First-principles data

Compound & Space group & System & Functional & Remark & Result \\
\hline
a-Si$_{3}$N$_{4}$ with 4.3 NH$_{2}$/nm² and 4.3 NH/nm² & - & reaction [C2H3O2]* + Mo(CO)6 → [C2H3O2]Mo(CO)5* + CO at a full inhibitor layer of acetic acid (bound by AcOH + NH2* → C2H3O2* + NH3; 4.3 per nm²), surface cell area 1.16 nm² & r2SCAN+rVV10 & not checked against measurements; its edge-sharing tetrahedra may be unusually reactive; one patch of a glass that a learned potential made; the slab has a lower form & E$_{TS}$ − E(separated reactants) 0.68 eV; transition-state energy relative to the adsorbed state 1.30 eV; energy of the adsorbed products relative to the separated reactants 0.43 eV; overall energy change of reaction from isolated reactants to isolated products 0.15 eV \\
beta-Ga$_{2}$O$_{3}$ & C2/m & substitutional sulfur on the oxygen site complexed with an oxygen monovacancy (SO–VO), net charge 0, at the O lattice position having 3 Ga atoms 1.84 to 1.94 Å away & r²SCAN & - & atoms-in-molecules (AIM) charge of one gallium atom 1.1 Å from the defect's center 1.13 e; atoms-in-molecules (AIM) charge of one gallium atom 2.2 Å from the defect's center 1.40 e; atoms-in-molecules (AIM) charge of one gallium atom 2.5 Å from the defect's center 1.89 e; atoms-in-molecules (AIM) charge of one oxygen atom 2.6 Å from the defect's center -1.30 e; atoms-in-molecules (AIM) charge of one oxygen atom 3.1 Å from the defect's center -1.29 e; atoms-in-molecules (AIM) charge of one oxygen atom 3.2 Å from the defect's center -1.29 e \\
GaF$_{3}$(01$\bar{1}$2) at its fivefold site & - & reaction Ga(OCH3)2* + F* → Ga vacancy + GaF(OCH3)2(g) at a top Ga atom (originally bonded to 5 F), 2.01 nm² supercell & r2SCAN+rVV10 & not checked against measurements; a state may be metastable & energy to desorb the etch product 5.21 eV \\
pair of neutral N and Br atoms in vacuum & - & unrestricted formalism, lowest electronic state obtained & scalar-relativistic r2SCAN & - & mean-square total spin ⟨S²⟩ at a distance of 0.125 Å 2.00; mean-square total spin ⟨S²⟩ at a distance of 0.15 Å 2.00; mean-square total spin ⟨S²⟩ at a distance of 0.2 Å 0.00; mean-square total spin ⟨S²⟩ at a distance of 0.25 Å 0.00; mean-square total spin ⟨S²⟩ at a distance of 0.3 Å 2.38; mean-square total spin ⟨S²⟩ at a distance of 0.35 Å 2.20 \\